Calculated properties

formula; symmetry; system; method; density of states within about 0.4 eV of the Fermi energy [states/eV per atom]
Ir₄YCa; F4̄3m; neutral iridium on the yttrium site (Ir_Y), supercell of 24 atoms; HSE06; 0.500